First-principles data

Within HSE06, a Ca-on-Si substitution in 4H-SiC (4H polytype, charge +1, spin 3/2, on the quasi-cubic site of Si, about Cs symmetry, nucleus: C with 3 Si at 1.85 to 1.86 Å and 1 Ca at 2.25 Å, with the most spin, mean of 2 alike) (remark: a state with opposed spins is lower; the ground state is unsure) is found to have a principal ¹³C hyperfine value (smallest in size) of -1.11 MHz, a principal ¹³C hyperfine value (middle in size) of -1.13 MHz, a principal ¹³C hyperfine value (largest in size) of 53.8 MHz and a core-polarization part of the isotropic ¹³C hyperfine coupling of -21.0 MHz.